Simulation summary

Within PBEsol, tetragonal IrAl₆ (I4/mmm, no. 139) is found to have an electronic density of states near the Fermi level (within about 0.2 eV) of 0.341 states/eV per atom.

tetragonal ordered Sc₀.₂₅In₀.₂₅Al₀.₅N (I4̄, no. 82) was studied in PBE, where its low-frequency dielectric constant equals 11.1.

Within PW91, B1 InN (under biaxial strain of +1.6% in the (001) plane) is found to have an energy difference ΔE with respect to the unstrained lattice of 4.982 meV/atom and a mean biaxial stress (tension positive) of 3.713 GPa.

open-framework Si (Si24) (-2.4% uniaxial deformation along [010]) was studied in Tersoff (force field), where its energy difference ΔE with respect to the unstrained lattice equals 4.751 meV/atom and its σ_uniaxial (tensile > 0) equals -2.827 GPa.

Within r²SCAN, cubic Fe₃GaC (Pm3̄m, no. 221) (remark: doubtful) is found to have a volume of 11.0 Å3/atom.

hexagonal Nb₃GeS₄O (P6̄m2, no. 187) was studied in PBE, where its volume equals 19.3 Å3/atom.

Within PBE, cubic Ho₄CoAl₁₂ (Im3̄m, no. 229) is found to have a unit-cell edge length a of 8.560 Å.

Within LDA, CoPSe3 (R-3) (at 8 GPa) is found to have a calculated band-gap energy of 0.00 eV.